Computed values

- excess In atom in non-crystalline Al<sub>2</sub>O<sub>3</sub>, net charge 0, mean of per-cell minimum-energy sites: r²SCAN (remark: this method missed its lab check; a learned potential made the glass) minimum interatomic distance to In 2.37 Å
- H-free amorphous silicon oxycarbide (9% C) with one extra In atom, net charge 0, mean of per-cell minimum-energy sites: r²SCAN (remark: this method missed its lab check; the glass is a bond-switching model; charge or spin leaves the guest in some cells) minimum interatomic distance to In 2.31 Å
- InP [F-43m], indium on the phosphorus sublattice at the P core of an undissociated 60° perfect dislocation, Burgers vector 1/2⟨110⟩, line along ⟨110⟩, glide plane (111), core structure: glide set, with a 5/7 ring and a single period, one defect per 16.7 Å of line: r²SCAN nearest-neighbor distance of In at the dislocation core, charge state +2 2.46 Å, Löwdin Q(In), core site, charge state +2 0.24 e, distance r from the core center, most stable site, charge state +2 1.0 Å, excess Voronoi cell volume in the defect-free core at its preferred segregation site (charge state +2) 1.0 %
- extra In atom in hydrogenated amorphous silicon carbide (SiC:H) with 42% H, net charge 0, mean of per-cell minimum-energy sites: r²SCAN (remark: this method missed its lab check; the glass is a bond-switching model) minimum interatomic distance to In 2.28 Å